Ge<sub>2</sub>SiN<sub>4</sub> [I-42d], +2% uniaxial strain along [001]
functional: PBEsol
volume: 10.8 Å³/atom